low-density amorphous InGaZnO4 (5.24 g/cm³), Ga atom (with a share of the trapped electrons; neighbours O at 1.84, 1.91 and 1.91 Å; nearest metal In at 2.67 Å; 1.42 Å from the defect) at an O vacancy (charge 0; the missing O was bonded to 1 In, 1 Ga and 1 Zn; nearest metals In at 1.4 Å, Ga at 1.4 Å, Zn at 2.6 Å, Zn at 3.4 Å and Zn at 3.5 Å); LAK on r2SCAN geometries (remark: such values missed their lab check; a learned potential made the glass); ⁷¹Ga quadrupole coupling constant (C_Q): -17.5 MHz; EFG tensor asymmetry: 0.69